Simulation summary

* orthorhombic NiSi (nickel monosilicide) in Pnma, #62, added Pd atom, having taken the site of one Ni, which it pushed off: DFT (r2SCAN) Bader charge on Pd -0.70 e, local magnetic moment on Pd 0 μ_B, relaxation volume 18.7 Å^3, d_min(Pd-Si) 2.34 Å, d_min(Pd-Ni) 2.54 Å
* WC in P-6m2, Pd migration by the vacancy mechanism, on C's site, paired with a vacancy of C: DFT (r2SCAN) Q_Bader(Pd), lowest-energy state -0.61 e, magnetic moment of Pd in the lowest-energy state 0 μ_B, relaxation volume Ω_rel of the lowest-energy state 11.6 Å^3, nearest palladium-tungsten separation in the lowest-energy state 2.37 Å, nearest palladium-carbon separation in the lowest-energy state 2.46 Å
* α-cristobalite SiO2(101) surface with 4.9 single silanol groups per nm², Pd atom (in a molecule with no bond to the surface; bonded to 4 O) of intact adsorbed Pd(acac)2, coverage 0.61 per nm²: r²SCAN on r²SCAN+rVV10 geometries Pd Bader charge (ground state) 0.93 e, atoms-in-molecules (AIM) charge on Pd with the core vacancy present and its charge counted 1.10 e, Bader electron gain ΔN of the adsorbate in response to core ionization (overestimates the transferred charge) 0.08
* tetragonal IrO2 (iridium oxide) in P42/mnm, #136, Pd replacing Ir: DFT (r2SCAN) Bader charge on Pd 1.50 e, local magnetic moment on Pd 0 μ_B, relaxation volume 0.3 Å^3, d_min(Pd-O) 1.99 Å
* orthorhombic RhSi (rhodium silicide) in Pnma, #62, vacancy-mediated migration of Pd, on Si's site, paired with a vacancy of Si, axes b < a < c: DFT (r2SCAN) Q_Bader(Pd), lowest-energy state -0.29 e, magnetic moment of Pd in the lowest-energy state 0 μ_B, relaxation volume Ω_rel of the lowest-energy state 1.2 Å^3, nearest palladium-silicon separation in the lowest-energy state 2.41 Å, nearest palladium-rhodium separation in the lowest-energy state 2.54 Å
* orthorhombic Ni2Si (dinickel silicide) in Pnma, #62, Pd replacing Si: DFT (r2SCAN) Bader charge on Pd -0.38 e, local magnetic moment on Pd 0 μ_B, relaxation volume 5.4 Å^3, d_min(Pd-Ni) 2.44 Å, d_min(Pd-Si) 2.83 Å
* Pd interstitial in a-W36Si14N50, relaxed from the largest voids, mean over sites: DFT (r2SCAN) (remark: a learned potential made the glass) Bader effective charge of Pd at the easiest hop's saddle, positive for electron loss -0.05 e, QTAIM atomic volume of Pd at the saddle point of the hop with the smallest migration barrier 18.7 Å^3, Pd magnetic moment at the saddle point of the easiest hop 0 μ_B, shortest interatomic distance to Pd at the saddle point of the minimum-barrier jump 2.21 Å